Sc4O5 (I4/m) was studied in r2SCAN, where its total magnetic moment per atom equals 0.00 μB/atom. Sr3NiO4 (Pmmm) was studied in r2SCAN, where its total magnetic moment per atom equals 0.00 μB/atom.